First-principles data

formula & system & functional & remark & Ir 4f7/2 core-level binding energy (CLBE, Fermi-level reference, aligned to one measured peak) [eV] & Ir 4f7/2 chemical shift referenced to the substrate's own Ir 4f7/2 line [eV] \\
\hline
bare Ir(111) & surface Ir atom (bonded to H and 9 Ir; level with the adsorbate-free surface's top heavy atom; one of 4 alike) beside reacted SiH3(NiPr2) (split into C6H14NSi (on Ir) and 3 × H (on Ir)), coverage 0.98 per nm² & PBEsol ΔSCF on r2SCAN+rVV10 geometries & its lab check passed, but had no case like this; other products may be lower & 60.39 & -0.42 \\